H-covered Si(110), band of the Ge-H stretch of GeH bonded to Ge and two Si (2 modes per cell) at the reacting site before the step H* + H* → H2(g) (at two bonded surface atoms (Ge-H and Ge-H)), 1.3 nm² cell
functional: PBEsol
remark: not checked against measurements; rough, from few k-points
IR band intensity per simulation cell (sum over both field directions parallel to the surface): 270 km/mol

hydroxylated α-cristobalite SiO2(101) (single silanols, 4.9 OH/nm²), band of the umbrella of SiH3 bonded to O (one mode per cell) at the reacting site before the step O-SiH3* + H2O → O-SiH2(OH)* + H2 (earlier: SiH3(NiPr2) binds at O-H and loses NiPr2 as HNiPr2), 1.6 nm² surface cell
functional: PBEsol
remark: not checked against measurements
IR intensity per cell from the dynamic dipole normal to the surface: 110 km/mol

clean β-Si3N4(0001) surface, band of the twist of CH2 bonded to C and N (the lower in wavenumber of 2 such; one mode per cell) at the reacting site after the step Hf(NEtMe)4 → Hf(NEtMe)3* + NEtMe*, 1.5 nm² surface cell
functional: r²SCAN+rVV10
remark: not checked against measurements; the product may have lower forms
IR intensity per cell from the dynamic dipole normal to the surface: 0.3 km/mol